Simulation summary

compound & space group & theory & ΔEf [eV/atom] & experimental value \\
\hline
pyrochlore Ti2Y2O7 & Fd-3m, #227 & BEEF-vdW & -3.36 & formation enthalpy = -3874 kJ/mol (298 K) \\
tetragonal SrC2 & I4/mmm & BEEF-vdW, with its ensemble's spread & -0.14 & formation enthalpy = -84.5 kJ/mol, or -0.292 eV/atom (tetragonal, 298 K) \\
γ′-AlNi3 & - & vdW-DF3-opt2 & -0.44 & formation enthalpy = -150.8 kJ/mol (298 K) \\
EuO & Fm-3m & DFT-r2SCAN & -3.04 & formation enthalpy = -592 kJ/mol (298 K) \\